Computed values

formula	space group	case	method	surface formation energy [J m⁻²]
PdGeTe4	#10	(100) surface plane	r2SCAN+rVV10	0.32
Pd3Sb	Pmma	(221) surface	r²SCAN	1.11
ZrZn	Pm-3m	(221) surface	r²SCAN	1.97
Sr2CaAlO4F	#46	(110) surface plane	r²SCAN	1.00